Simulation summary

formula & symmetry & system & theory & computed largest energy gap near the Fermi level [eV] & computed energy gap between occupied and unoccupied states [eV] \\
\hline
B$_4$PAsSb$_2$ & #121 & Te-for-Sb substitution (Te$_\text{Sb}$), 1 in 8 & PBEsol & 0.603 & 0.000 \\